Computed values

Calculations on YAuS2 [Pnma] with r²SCAN yield a mean Bader charge (Y) of 2.06 e, a mean Bader charge (Au) of 0.09 e and a mean Bader charge (S) of -1.08 e.

With r²SCAN, we obtain for Sc6Rh5Ge [Immm] a mean Bader charge (Sc) of 1.57 e, a mean Bader charge (Rh) of -1.62 e and a mean Bader charge (Ge) of -1.32 e.

With r²SCAN, we obtain for MgNbPt6 [P4/mmm] a mean Bader charge (Mg) of 1.65 e, a mean Bader charge (Nb) of 1.76 e and a mean Bader charge (Pt) of -0.57 e.

With r²SCAN, we obtain for BaPdF5 [P-1] a mean Bader charge (Ba) of 1.77 e, a mean Bader charge (Pd) of 1.49 e and a mean Bader charge (F) of -0.65 e.